DFT results

Q: What does DFT-PBEsol give for KAgAlF5 (Pmmm, No. 47)?
A: The m_e* is 0.65 mₑ.

Task: estimate the DFT-PBEsol result for ordered Sc0.25Ga0.5Al0.25N (P-42m, No. 111) (+0.5% (001) biaxial strain).
Answer: m_e* 0.27 mₑ

Task: estimate the DFT-PBEsol result for TaNbO5 (Pm) (+1% biaxial strain in the (001) plane) (remark: doubtful).
Answer: m_e* 0.43 mₑ

Task: estimate the WC result for LaScO3 (lanthanum scandium oxide) (P3m1, No. 156).
Answer: m_e* 1.02 mₑ

Task: estimate the r2SCAN+rVV10 result for GaB3N2P2 (P3m1, No. 156).
Answer: m_e* 0.35 mₑ

Task: estimate the PBE+D3(BJ) result for WMoS4 (Pm) (+2.25% biaxial strain in the (001) plane, other dimensions held) (remark: doubtful).
Answer: m_e* 0.55 mₑ

Task: estimate the r2SCAN+D3(BJ) result for ordered BiSbS1.5Se1.5 (R3m, No. 160) (uniaxial strain ε = +1.5% along [1-100]).
Answer: m_e* 0.21 mₑ

Q: What does DFT-PBE give for Pb3Zr2O7 (I4/mmm) (at 3 GPa)?
A: The m_e* is 0.39 mₑ.

Task: estimate the DFT-PBEsol result for ilmenite-type magnesium metagermanate.
Answer: m_e* 0.33 mₑ

Task: estimate the DFT-r2SCAN result for InAlS3 (P6_3/mmc, No. 194).
Answer: m_e* 0.19 mₑ

Q: What does DFT-PBEsol give for Sr3HfSnO7 (I4mm, No. 107) (+1.5% (001) biaxial strain)?
A: The m_e* is 0.44 mₑ.

Task: estimate the PBE+D3(BJ) result for TiSnS4 (P3m1, No. 156).
Answer: m_e* 0.78 mₑ

Task: estimate the DFT-PBEsol result for NaAuRe2O8 (I-4, No. 82).
Answer: m_e* 0.71 mₑ

Task: estimate the DFT-r2SCAN result for ordered Hf0.5Ti0.5O2 (Cm, No. 8) (+3% biaxial strain parallel to (010), zero out-of-plane strain) (remark: doubtful).
Answer: m_e* 6.75 mₑ

Task: estimate the DFT-PBE result for ordered Na0.5Li0.5NbO3 (R3, No. 146).
Answer: m_e* 1.50 mₑ

Q: What does DFT-PBEsol give for MgCdZnO3 (P3m1, No. 156) (-3% (0001) biaxial strain)?
A: The m_e* is 0.21 mₑ.

Task: estimate the DFT-r2SCAN result for SnSiO4 (P-6m2) (on the lattice of GeSiO4).
Answer: m_e* 0.65 mₑ

Q: What does vdW-DF-C09 give for cubic perovskite barium titanium oxide (uniaxial strain ε = +0.5% along [110])?
A: The m_e* is 0.56 mₑ.
In the lab, unstrained BaTiO3 (P4mm) shows an electron mass of 6.5 m_e.

Q: What does DFT-PBE give for TiGe2O6 (C222, No. 21) (remark: doubtful)?
A: The m_e* is 1.81 mₑ.

Task: estimate the r2SCAN+rVV10 result for SnBeS2 (Cm).
Answer: m_e* 0.46 mₑ

Q: What does DFT-PBE give for MgZn2O3 (P3m1, No. 156)?
A: The m_e* is 0.22 mₑ.

Task: estimate the r2SCAN+D3(BJ) result for HfPtS2Se2 (P3m1) (-1% uniaxial strain along [1-100]) (remark: doubtful: the result may have an error that comes from the set-up or the analysis).
Answer: m_e* 0.56 mₑ

Q: What does PBE+D3(BJ) give for MgTe (F-43m)?
A: The m_e* is 0.16 mₑ.

Q: What does PBEsol+D3 give for ordered Mg0.4Zn0.6O (R3m, No. 160)?
A: The m_e* is 0.23 mₑ.